Computed values

[HSE06@PBE] SnSiO4 (Pmn21, orthorhombic), (100) surface plane, 5.9-Å-thick slab: calculated band gap Eg = 3.1 eV